Computed values

When the Al₄InSb₅ (100) surface (I-4m2, tetragonal) (4.4-Å-thick slab) is calculated with DFT-HSE06, the ionization potential is 5.35 eV.

We ran HISS on the V₂CaO₆ (001) surface (C2/c, monoclinic) (11.1-Å-thick slab) and found that its ionization potential is 8.68 eV.

We ran DFT-HSE06 on the IrBaGeO₆ (11-20) surface (P312, trigonal) (10.2-Å-thick slab) (remark: not the ground state) and found that its ionization potential is 7.23 eV.

We ran DFT-r2SCAN on the GaIrSrO₆ (11-20) surface (P312, trigonal) (10.3-Å-thick slab) and found that its ionization potential is 6.05 eV.

We ran DFT-r2SCAN on the Zn₂Hg₂MgTe₅ (100) surface (Imm2, orthorhombic) (6.7-Å-thick slab) and found that its ionization potential is 5.04 eV.

We ran DFT-PBEsol on the (11-20) surface of MgPbS2 (R-3m) (9.7 Å film) and found that its ionization potential is 4.28 eV.

We ran DFT-r2SCAN on the Bi₂AcLi₂Rb (11-20) surface (P-3m1, trigonal) (4.9-Å-thick slab) and found that its ionization potential is 3.31 eV.

We ran LAK on the Al₂GaAs₃ (110) surface (Cmc2₁, orthorhombic) (12.0-Å-thick slab) and found that its ionization potential is 5.59 eV.

We ran DFT-PBEsol on the GdS₂ (001) surface (P2₁/c, monoclinic) (15.5-Å-thick slab) and found that its ionization potential is 4.92 eV.

We ran DFT (LDA) on the ZnMgO₂ (100) surface (Pmmn, orthorhombic) (6.0-Å-thick slab) and found that its ionization potential is 4.89 eV.

When a (110)-oriented slab of AuBa₂P (roughly 8 angstroms thick, using the ordered phase's crystallographic axes, outermost phosphorus atoms replaced by arsenic) is calculated with PBEsol+D3, the ionization potential is 3.02 eV.

We ran EV93 on the BaAs₃ (010) surface (P2₁/c, monoclinic) (7.8-Å-thick slab) and found that its ionization potential is 3.47 eV.

We ran DFT-PBEsol on the SnPb₄SeTe₄ (110) surface (I4mm, tetragonal) (6.4-Å-thick slab) and found that its ionization potential is 4.21 eV.

When the (110) surface of CsBH4 (F-43m) (12.8 Å film) is calculated with HLE16, the ionization potential is 7.40 eV.

When the HgCdMg₂Se₄ (11-20) surface (P3m1, trigonal) (4.3-Å-thick slab) is calculated with DFT (LDA), the ionization potential is 6.15 eV.

When the As_Se defect (site 2 of 3) in a sheet of PdSe₆I₂ (1-in-24 replacement) is calculated with DFT (LDA), the ionization potential is 5.46 eV.